{"compound": "Ti2CrO5", "space_group": "No. 63", "method": "PBE", "largest atom-resolved magnetic moment [μ_B]": 2.45, "μ_0M_s [T]": 0.50, "abs((N_↑ − N_↓)/(N_↑ + N_↓)) at EF [%]": 97, "lowest energy among non-FM spin configurations, referenced to FM [meV per magnetic atom]": 15}
{"compound": "HgCs2F4", "space_group": "No. 139", "method": "r2SCAN+rVV10", "V/N [Å3/atom]": 21.8}
{"compound": "Na3PrS3", "space_group": "R-3c", "method": "HSE06", "remark": "4f levels left out", "calculated bandgap energy [eV]": 2.66}
{"compound": "Ni2CuRbS4", "space_group": "No. 65", "method": "r²SCAN", "V/N [Å3/atom]": 23.4}